Formula & Symmetry & Theory & Result \\
\hline
Sr23CdNi24O72 & Cm & r2SCAN+U & density 5.41 g/cm³; energy above competing phases 9 meV/atom \\
(301) Mn2Pd6Cu surface & P4_2/mnm & r²SCAN & adsorption energy of C by r2SCAN 2.978 eV; adsorption energy of CH3 by r2SCAN 0.71 eV; adsorption energy of C less that of CH3 by r2SCAN 2.27 eV \\